Simulation summary

According to r2SCAN meta-GGA, URuSb (P-62m) has a n(U 6d) per atom summed over filled states of 2.7, an EF-referenced center of mass of the occupied U 6d partial DOS of -2.98 eV, a n(U 5f) per atom summed over filled states of 2.9, an EF-referenced center of mass of the occupied U 5f partial DOS of -0.79 eV, a n(Ru 4d) per atom summed over filled states of 7.4 and an EF-referenced center of mass of the occupied Ru 4d partial DOS of -2.40 eV.